Calculated properties

[DFT-r2SCAN] trigonal MnCoZn (No. 156): worst-axis ρ0λ = 13.0 ×10⁻¹⁶ Ω m², transport spin polarization Pt = 72 %
[DFT-r2SCAN] hexagonal CaMg₃Pd₂ (No. 191): worst-axis ρ0λ = 17.3 ×10⁻¹⁶ Ω m², transport spin polarization Pt = 6 %
[DFT-r2SCAN] rhombohedral Ca₂Ni₁₆Zn (No. 160): worst-axis ρ0λ = 17.3 ×10⁻¹⁶ Ω m², transport spin polarization Pt = 63 %
[DFT-r2SCAN] monoclinic Pd₅Te₆ (No. 12): worst-axis ρ0λ = 16.9 ×10⁻¹⁶ Ω m²
[DFT-r2SCAN] monoclinic Ta₄Nb₂In₃C₃ (No. 15): worst-axis ρ0λ = 28.4 ×10⁻¹⁶ Ω m²
[r2SCAN+U] monoclinic Mn₂OF₃ (No. 12): worst-axis ρ0λ = 835 ×10⁻¹⁶ Ω m², transport spin polarization Pt = 100 %
[DFT-r2SCAN] rhombohedral Ru₃PtAl₄ (No. 166): worst-axis ρ0λ = 14.4 ×10⁻¹⁶ Ω m²
[DFT-r2SCAN] BaNi3Zn2 (P6/mmm): worst-axis ρ0λ = 26.3 ×10⁻¹⁶ Ω m²
[DFT-r2SCAN] monoclinic FeIr (No. 12): worst-axis ρ0λ = 26.2 ×10⁻¹⁶ Ω m²
[DFT-r2SCAN] rhombohedral Mg₃Ni₂Sn₂ (No. 166): worst-axis ρ0λ = 15.8 ×10⁻¹⁶ Ω m²
[DFT-r2SCAN] tetragonal Cu₄Zn₃Ga (No. 123): worst-axis ρ0λ = 9.30 ×10⁻¹⁶ Ω m²
[DFT-r2SCAN] orthorhombic Ca₂Au₉Ga₃ (No. 21): worst-axis ρ0λ = 22.2 ×10⁻¹⁶ Ω m²
[DFT-r2SCAN] HfPt2Cu (P4/mmm): worst-axis ρ0λ = 38.6 ×10⁻¹⁶ Ω m²
[DFT-r2SCAN] tetragonal Mg₂InSn₂ (No. 127): worst-axis ρ0λ = 22.5 ×10⁻¹⁶ Ω m²
[DFT-r2SCAN] orthorhombic Y₂FeNiAl₄ (No. 38): worst-axis ρ0λ = 32.3 ×10⁻¹⁶ Ω m²
[DFT-r2SCAN] hexagonal Hf₄C₂BiP (No. 187): worst-axis ρ0λ = 70.2 ×10⁻¹⁶ Ω m²